Calculated properties

CsRbZn2P2 (space group P-3m1), (11-20) surface, 8.1 Å film by DFT-HSE06 => calculated minimum direct band gap 1.977 eV
Y8GaP3Se4 (space group No. 166) by DFT-HSE06 => average DOS within approximately ±0.4 eV of the Fermi level 0.234 states/eV per atom
MgRh2 (space group No. 227), Pb_Mg defect, 6.25% Pb substitution by SG4 => average DOS within approximately ±0.4 eV of the Fermi level 1.093 states/eV per atom
Zn3SeTe2 (space group No. 186), (10-10) slab, 3.6 Å thick film by DFT-r2SCAN => ionization potential (IP) 5.56 eV